Calculated properties

Cu<sub>5</sub>Al<sub>4</sub> (110) (space group No. 139), thickness t = 5.6 Å
functional: HISS
remark: doubtful: it includes the strain energy of another functional's geometry
surface energy σ: 1.5 J m-2

ScBr<sub>2</sub>I (space group No. 12), atomically thin sheet, number of layers: 1
functional: HISS
calculated minimum vertical band gap: 4.387 eV

Ag<sub>5</sub>PdAl<sub>9</sub> (space group No. 146)
functional: r2SCAN+SOC
density of states within about 0.4 eV of the Fermi energy: 0.248 states/eV per atom

Bi<sub>2</sub>InSe<sub>4</sub>I (space group No. 12), neutral Vac<sub>Se</sub> center (next to 2 Bi and 1 In), supercell size: 24 atoms
functional: evGW@r2SCAN
calculated widest band gap in the vicinity of the Fermi level: 1.552 eV
calculated energy gap between occupied and unoccupied states: 1.552 eV

Cs2V5O13 (space group I4mm), neutral O vacancy (site 4 of 4), 40-atom cell
functional: PBEsol+U
net magnetic moment of the simulation cell (spin only): 2 Bohr magnetons
maximum atom-resolved spin moment: 0.935 Bohr magnetons

Mg<sub>2</sub>VIn<sub>3</sub>S<sub>8</sub> (space group No. 166), neutral Mg<sub>i</sub> center, supercell size: 28 atoms, reference: pure elements
functional: r2SCAN
formation energy E<sub>f</sub>: -1.7 eV

Mg<sub>9</sub>LaY<sub>2</sub> (space group No. 12)
functional: HSE06
density of states within about 0.4 eV of the Fermi energy: 0.693 states/eV per atom

AlB2-type GdB<sub>2</sub> (11-20), thickness t = 8.2 Å
functional: LDA
remark: doubtful: it includes the strain energy of another functional's geometry
surface energy σ: 2.2 J m-2

Fe<sub>4</sub>Pt<sub>2</sub>Pd<sub>3</sub> (100) (space group No. 12), thickness t = 8.0 Å
functional: LDA
total magnetic moment per atom: 1.5 μ_B/atom

PbTiO<sub>3</sub> (010) (space group No. 12), thickness t = 7.6 Å
functional: r2SCAN
mean nearest-neighbour (NN) spacing: 1.921 angstrom
slab thickness between the outermost nuclei: 6.336 angstrom
smallest interatomic separation: 1.787 angstrom

Zr6In2N (space group Fm-3m), (111) surface, 20.6 Å film
functional: PBEsol
work function φ: 4.2 eV

FeRhCu<sub>2</sub> (100) (space group No. 119), thickness t = 5.5 Å
functional: r2SCAN
total magnetic moment per atom: 1.0 μ_B/atom